Computed values

| crystal | symmetry | case | functional | remark | result | experiment |
|---|---|---|---|---|---|---|
| HfTiGe2Si2 | F222 | - | PBE | - | d_max from Ti to its first coordination shell 2.936 Å | - |
| defect chalcopyrite cadmium gallium selenide | - | - | PBE+U | - | calculated Eg 1.46 eV | band gap 2.43 eV (defect chalcopyrite, 298 K) |
| FeCoMn2B4 | Pm | - | PBE | doubtful: it includes the strain energy of another functional's geometry | formation energy from the elements -0.41 eV atom⁻¹ | - |
| VW2TaO8 | Cmm2 | - | SevenNet-0 (machine-learned potential) | doubtful: it relaxed to a cell whose proportions differ from the given one's by over 8% | V/N 12.0 Å³ per atom | - |
| RbBiTe2 | P6_3/mmc | - | PBEsol | - | formation energy from the elements -0.60 eV atom⁻¹ | - |
| Cd5SeTe4 | I-4 | +1.5% [110] uniaxial strain | bond-order (force field) | - | V/N 32.8 Å³ per atom | - |
| NbTiGe2Si2 | F222 | - | LAK | doubtful: it includes the strain energy of another functional's geometry | formation energy from the elements -0.31 eV atom⁻¹ | - |
| Sn2PbSiGe4 | Pm | - | PET-OMat-S (machine-learned potential) | - | formation energy from the elements 0.14 eV atom⁻¹ | - |
| fcc palladium | - | - | PBE | - | mass density 11.51 g/cm³; average distance from each atom to its closest neighbor 2.790 Å; cell length a 3.946 Å; average distance from the Pd site to its 12 nearest neighbors 2.790 Å | density 12 g/cm³ (cubic, 293 K), a = 3.89 Å (native mineral) |
| Sc4GeO8 | C2/m | - | r2SCAN | - | V/N 12.0 Å³ per atom | - |
| LiMg2Pt | Fm-3m | (001)-plane biaxial strain: +0.5% | PBE | - | V/N 16.8 Å³ per atom | - |
| Au2CuSn | C2/m | at 0.5 gigapascals | PBE | - | density of states within about 0.2 eV of the Fermi energy 0.260 states/eV per atom; mean Fermi velocity ⟨vF⟩ 9.344 10⁵ m/s | - |
| YGaO3 | C2/m | - | TPSS | doubtful: it includes the strain energy of another functional's geometry | relative total energy (Pnma phase taken as zero) 150.1 meV atom⁻¹ | - |
| Co2Pd3Si10 | I4/mmm | (001)-plane biaxial strain: -1.6% | MACE-MPA-0 (machine-learned potential) | - | V/N 14.8 Å³ per atom | - |
| VPdGe | P4/nmm | - | revPBE | - | density of states within about 0.2 eV of the Fermi energy 0.974 states/eV per atom | - |
| Cd4SnSiO8 | I-4 | +1.5% [001] uniaxial strain | PBEsol | - | V/N 14.5 Å³ per atom | - |